Calculated properties

Task: estimate the PBE+U result for VTi₃O₈ in Cm, #8 (under biaxial strain of -1.5% in the (001) plane).
Answer: largest spin moment on one atom 1.027 μB